Calculated properties

crystal	space group	case	method	remark	result
RhAl	Pm-3m	Sn on Al's site, rich limits set by the pure elements or spontaneous vacancies, ignoring other compounds	PBEsol on r2SCAN geometries	not checked against measurements	solution energy (Rh-rich, Sn from bulk Sn) 0.03 eV; solution energy (Al-rich, Sn from bulk Sn) 1.96 eV
amorphous In-Ga-O with In:Ga = 1:2	-	O atom (bonded to 2 Ga; 3.26 Å from the defect) at an O vacancy holding two H (charge +2; as one H on metal and a hydroxyl; the missing O was bonded to 3 Ga; nearest metals Ga at 1.8 Å, Ga at 2.3 Å, Ga at 2.7 Å, Ga at 3.0 Å and Ga at 3.0 Å)	r2SCAN	such values missed their lab check; a learned potential made the glass	quadrupole coupling C_Q of ¹⁷O -6.82 MHz; field-gradient asymmetry η 0.46
bilayer In$_2$S$_3$ in the α-In$_2$Se$_3$ structure with oppositely polarized layers (octahedral sides inward, AbBcA BaCcB stacking)	-	anion sites in capitals, lowest plane first, at a biaxial strain of +4%	rev-vdW-DF2 with spin-orbit coupling	not checked against measurements	mean electrostatic potential at the upper layer's atoms minus the lower's -6.9 mV
amorphous In-Zn oxide (In:Zn = 2:1)	-	O atom (bonded to 4 In; 3.10 Å from the defect) at interstitial H (charge -1; as H on metal; nearest metals In at 1.8 Å, In at 2.1 Å, In at 2.4 Å, Zn at 3.0 Å and Zn at 3.1 Å)	r2SCAN	not checked against measurements; a learned potential made the glass; usually not the lowest form at this charge; without the cell's charged background, about 0.2 eV higher per unit of positive charge; with the core hole its sign may differ	initial-state O 1s binding-energy shift (relative to its element's mean in the defect-free film) -0.80 eV; initial-state O 1s binding-energy shift (relative to the same atom without the defect) 0.08 eV
dissociation of adsorbed CH$_3$C into adsorbed CH$_3$ and adsorbed carbon on the Ni/Si-terminated NiSi(010) surface (axis setting b < a < c)	-	-	rev-vdW-DF2	not checked against measurements	reaction energy (each species adsorbed separately) 0.11 eV
amorphous Ga-Zn-O with Ga:Zn = 1:1	-	O atom (bonded to 2 Ga and 1 Zn; 2.71 Å from the defect) at an O vacancy holding one H (charge +1; as H on metal; the missing O was bonded to 2 Ga and 1 Zn; nearest metals Ga at 1.5 Å, Ga at 2.1 Å, Zn at 2.3 Å, Ga at 3.3 Å and Ga at 3.4 Å)	r2SCAN	such values missed their lab check; a learned potential made the glass	quadrupole coupling C_Q of ¹⁷O 4.49 MHz; field-gradient asymmetry η 0.18
uncoated rutile-phase TiO$_2$(110)	-	ordered monolayer of the sulfonic acid C6H6O3S (R-SO3H → RSO3* + H*, R = phenyl, H* on a surface anion), coverage 3.49 molecules nm⁻², 2 per surface cell	rev-vdW-DF2	this kind of calculation missed its lab check; sensitive to the slab's thickness; such changes were mostly too negative	change in work function on coating (the step in the vacuum level, with no band bending) -1.33 eV
amorphous In-Zn-O with In:Zn = 1:1	-	In atom (bonded to 6 O; 3.96 Å from the defect) at interstitial H (charge +1; as a hydroxyl; nearest metals In at 2.6 Å, In at 2.6 Å, In at 2.8 Å, Zn at 2.9 Å and Zn at 3.1 Å)	r2SCAN	not checked against measurements; a learned potential made the glass; without the cell's charged background, about 0.2 eV higher per unit of positive charge; with the core hole its sign may differ	initial-state In 1s binding-energy shift (relative to its element's mean in the defect-free film) 0.58 eV; initial-state In 1s binding-energy shift (relative to the same atom without the defect) 0.09 eV
beta-Ga$_2$O$_3$	-	defect pair of Ga-site Sn and a Ga vacancy, charge -1, spin 1/2, on the Ga site with 4 O at a mean 1.84 Å and the Ga site with 4 O at a mean 1.84 Å, about Cs symmetry, nucleus: O with 3 Ga at 1.86 to 2.04 Å, 2.73 Å from the atom with the most spin, mean of 2 alike	HSE06	this charge is never the stable one	net p spin on the atom (in its PAW sphere) 0.024 electrons
gaseous Cr(C2H4)(CO)5	-	name: pentacarbonyl(ethylene)chromium	r2SCAN-D4//ωB97X-D3(BJ)	not checked against measurements; the double hybrid and the other functionals disagree	vertical ionization energy 8.10 eV; adiabatic ionization energy 7.95 eV
the second transition state in the aqueous oxidation of the Si-Ge bond of SiH(GeH3)2-GeH3 (a cluster model of SiGe) by H2O2 with HF	-	3 further explicit waters, etchant at 1 mol/L, its parts already together, multistep oxidation; at this point: Ge-O forms, Si-Ge breaks, O-O breaks and 2 H transfers	ωB97M-V/SMD//B3LYP-D4	-	Si-Ge Wiberg bond order (bond to the leaving group) 0.69; intrinsic atomic orbital charge on the central Si 0.52 e; intrinsic atomic orbital charge on the leaving Ge 0.17 e
tetragonal Al$_3$Zr intermetallic	I4/mmm	freestanding 5.38 nm thick membrane with (001) surface orientation, made, D0_23, 37-layer slab, both surfaces Al-terminated, cut 2.14 Å above the underlying Al/Zr layer, T = 300 K, transport along [010], atomic-sphere projection	r2SCAN	-	share of the ballistic conductance (layer 7 from the top, Al) 1.2 %; share of the ballistic conductance (layer 8 from the top, Al) 0.7 %; share of the ballistic conductance (layer 9 from the top, Zr) 5.4 %; share of the ballistic conductance (layer 10 from the top, Al) 1.2 %; share of the ballistic conductance (layer 11 from the top, Zr) 5.5 %; share of the ballistic conductance (layer 12 from the top, Al) 0.6 %
α-Al$_2$O$_3$	R$\bar{3}$c	defect pair of Al-site Ga and O-site N, charge +2, spin 1/2, about C1 symmetry, nucleus: Ga with 5 O at 1.82 to 2.13 Å, part of the defect, 2.64 Å from the atom with the most spin	DD-PBE0 on HSE06 geometries	the isotropic part lacks core polarization	isotropic ⁶⁹Ga hyperfine coupling a -45.3 MHz; axial ⁶⁹Ga hyperfine coupling b (A∥ = a + 2b) 2.00 MHz
Si diffusion along the coincidence interface between Cu (111) and the (0001) face of β-Si$_3$N$_4$	-	9:1 lattice match, 0° rotation, strains of -0.3% and -0.3% in Si$_3$N$_4$	RPBE	the same calculation in r2SCAN missed its lab check; an idealized interface; may depend on the cell's width	migration barrier of the Si interstitial or interstitialcy (along [-101]) 1.35 eV; migration barrier of the Si interstitial or interstitialcy (along [1-21]) 1.35 eV
bare (111)-oriented aluminum surface	-	ordered monolayer of the phosphonic acid C6H6F9O3P (R-PO(OH)2 → RPO3H* + ½ H2, R = 1H,1H,2H,2H-perfluorohexyl), coverage 2.9 molecules nm⁻², 1 per surface cell	rev-vdW-DF2	this kind of calculation missed its lab check; such tilts were far too large	tilt of the tails from the surface normal 51 degrees
ferroelectric Pca2_1 Hf$_{0.5}$Zr$_{0.5}$O$_2$(111) film sandwiched between Ru(0001) electrodes under short-circuit conditions	-	6 cation planes thick, ordered alloy, hcp Ru strained to fit the film, abrupt single-domain model, polarization counted from cubic fluorite, with Ge in place of all the outermost cations at its top interface, polarized away from the top interface	r2SCAN+rVV10	not checked against measurements	shift of the top interface's electron barrier from the stoichiometric interface's 0.68 eV
gaseous SbS2	-	name: antimony disulfide	G0W0@ωB97X-D3(BJ)//ωB97X-D3(BJ)	not checked against measurements	binding energy of occupied level 1 (counted from the highest, with levels of like energy grouped) 9.3 eV; binding energy of occupied level 2 (counted from the highest, with levels of like energy grouped) 9.7 eV; binding energy of occupied level 3 (counted from the highest, with levels of like energy grouped) 9.9 eV; binding energy of occupied level 4 (counted from the highest, with levels of like energy grouped) 11.1 eV; binding energy of occupied level 5 (counted from the highest, with levels of like energy grouped) 11.5 eV; binding energy of occupied level 6 (counted from the highest, with levels of like energy grouped) 11.9 eV
hafnium oxide HfO$_2$	-	Hf primary knock-on atom (PKA), P2₁/c baddeleyite, a < b < c, β = 99°, CN = 7 (O), 192-atom box at 0 K, primary knock-on aimed ~3° off [001], 31° from any bond direction, straight-line track 1.1 Å from the O atom lying 1.8 Å ahead, E$_{PKA}$ = 39.1 eV, single trajectory	r2SCAN molecular dynamics	-	potential energy over the perfect crystal's (at 93.3 fs) 25.90 eV; potential energy over the perfect crystal's (at 139.5 fs) 27.65 eV; potential energy over the perfect crystal's (at 205.9 fs) 24.38 eV; potential energy over the perfect crystal's (at 308.85 fs) 20.56 eV; potential energy over the perfect crystal's (at 462.59 fs) 18.82 eV; potential energy over the perfect crystal's (at 695.09 fs) 15.63 eV
cadmium telluride CdTe	-	defect pair of Te-site P and H at an interstitial site, charge 0, atom: Cd with 1 P at 2.54 Å and 3 Te at 2.87 Å, 2.5 Å from the defect	r2SCAN ΔSCF	such values missed their lab check, which had only other elements	core-level Cd 3d binding-energy shift (relative to the perfect crystal) -0.18 eV; initial-state part of the Cd 3d shift (relative to the perfect crystal) -0.17 eV; final-state (screening) part of the Cd 3d shift (relative to the perfect crystal) -0.01 eV
amorphous InGaZnO_x (In/Ga/Zn molar ratio 1/3/2)	-	O atom (of those within 4 Å) whose 1s level changes most at an O vacancy (charge +2)	r2SCAN with a full core hole	such values missed their lab check; a learned potential made the glass; some sites include a lasting rearrangement of the glass	onset of the O K-edge absorption (where the cross-section reaches 0.25 Mb, with 1 eV broadening, calibrated to ZnO's measured peak, mean over 33 sites) 532.16 eV; onset of the O K-edge absorption (where the cross-section reaches 0.25 Mb, with 1 eV broadening, calibrated to ZnO's measured peak, lowest of 33 sites) 531.20 eV; onset of the O K-edge absorption (where the cross-section reaches 0.25 Mb, with 1 eV broadening, calibrated to ZnO's measured peak, highest of 33 sites) 533.18 eV; scatter (1σ) of the onset of the O K-edge absorption (over 33 sites) 0.50 eV
the reaction CH3CH2I* → CH3CHI* + H* on Ir(111) precovered with 3.1 acac per nm²	-	1.61 nm² cell, acac: acetylacetonate	harmonic transition-state theory on RPBE//rev-vdW-DF2	the layer has a lower arrangement that the search missed; the layer rearranges into a higher form than its reference, and a lower one may exist; the search may have missed a lower arrangement of the layer; the reactant is unbound in this method, so this means little	log10 of the forward rate constant in s⁻¹ (200 °C) -23.1; log10 of the forward rate constant in s⁻¹ (300 °C) -17.0; log10 of the forward rate constant in s⁻¹ (400 °C) -12.8
4H-SiC	-	defect pair of Si-site Ga and interstitial C, 4H polytype, charge 0, spin 1/2, on the quasi-cubic site of Si, about Cs symmetry, nucleus: Si with 4 C at 1.79 to 1.86 Å, 1.79 Å from the atom with the most spin, mean of 2 alike	r2SCAN on HSE06 geometries	the isotropic part lacks core polarization	isotropic ²⁹Si hyperfine coupling a -89.7 MHz; axial ²⁹Si hyperfine coupling b (A∥ = a + 2b) -11.3 MHz
BiSbTe3	P2/m	P on Sb's site, an ordered alloy	DD-RSH-CAM	this method missed its lab check	only stable charge 0.00 e
NiSi2	Fm-3m	dissolved Li, rich limits set by the pure elements or spontaneous vacancies, ignoring other compounds	optB86b-vdW on r2SCAN geometries	not checked against measurements	equilibrium activation energy of diffusion as an interstitial, from its most stable site (Ni-rich) 4.12 eV; equilibrium activation energy of diffusion as an interstitial, from its most stable site (Si-rich) 3.63 eV